Compound	Symmetry	Method	Result
LiLuPtPb	F-43m	DFT (r2SCAN)	average net Bader charge per Li atom 0.85 e; average net Bader charge per Lu atom 1.55 e; average net Bader charge per Pt atom -1.87 e; average net Bader charge per Pb atom -0.53 e
La2IrS	R-3m	r²SCAN+rVV10	average net Bader charge per La atom 1.58 e; average net Bader charge per Ir atom -1.75 e; average net Bader charge per S atom -1.40 e
LiCm2HO3	Immm	DFT (r2SCAN)	average net Bader charge per Li atom 0.87 e; ⟨q_Bader⟩(Cm) 2.01 e; average net Bader charge per O atom -1.40 e; average net Bader charge per H atom -0.67 e
In2SnSe	I-42d	r²SCAN+rVV10	average net Bader charge per In atom 0.56 e; average net Bader charge per Sn atom -0.25 e; average net Bader charge per Se atom -0.87 e